Q: What does r²SCAN give for full-Heusler Co2GaZr (Fm-3m, no. 225)?
A: The density of states within about 0.2 eV of the Fermi energy is 0.346 states/eV per atom, the mean magnitude of the group velocity on the Fermi surface is 4.019 10⁵ m/s, the spin polarization P close to the Fermi level is 85.01 % and the max. atomic spin moment m_s is 0.749 Bohr magnetons.